Q: What does HSE06 ΔSCF on r2SCAN+rVV10 geometries give for a C atom (in C12H34HfN4; bonded to 3 H and C; one of 4 alike) of reacted Hf(NEtMe)4 (turned into C12H34HfN4 (with H2 from the slab, on O)) on (101) surface of α-cristobalite SiO₂ with a single-silanol density of 4.9 nm⁻² (adsorbed at a surface density of 0.61 × 10¹⁴ per cm²) (remark: not checked against measurements; other products may be lower)?
A: The C 1s binding energy shift relative to C bonded to 3 H and one C in gas-phase Hf(NEtMe)4 is 1.01 eV.